According to PET-OMAD-S (machine-learned potential), FeB-type titanium monosilicide (Pnma, orthorhombic) has a mean atomic volume of 14.5 Å³ per atom.
At the TM level, monoclinic Al8 La1 Sc3 (Cm, monoclinic) shows a density of states within about 0.4 eV of the Fermi energy of 0.575 states/eV per atom.
Measurements on Ga2S3 (Cc) find a band gap of 3.2 eV. At the r²SCAN+D3(BJ) level, tetragonal gallium sesquisulfide (Ga$_{2}$S$_{3}$) (I4$_{1}$md, tetragonal) shows a calculated band gap of 3.13 eV.
At the r²SCAN+SOC level, a V$_\text{Sb}^{0}$ center (site 1 of 3) in monoclinic Cu11 Sb3 (Pm, monoclinic) (28-atom supercell) shows a density of states within about 0.4 eV of the Fermi energy of 0.273 states/eV per atom.
At the optPBE-vdW level, a 2D sheet of Se6 Ta1 Ti1 Zr1 shows a calculated energy gap between occupied and unoccupied states of 0.000 eV.
At the BEEF-vdW level, a (110)-cut slab of Nb1 Ta1 Ti3 (with a thickness of about 10 Å, orientation given in the ordered crystal's own axes) shows a density of states within about 0.2 eV of the Fermi energy of 1.636 states/eV per atom.
According to rVV10, a Te$_\text{Se}^{0}$ center (site 3 of 6) in monoclinic Nb1 Se6 Te2 W3 (Pm, monoclinic) (24-atom supercell) has a density of states within about 0.4 eV of the Fermi energy of 0.363 states/eV per atom.
According to optPBE-vdW, orthorhombic Cu3 Mo1 Pt6 W2 (Cmmm, orthorhombic) has a calculated band gap of 0.00 eV.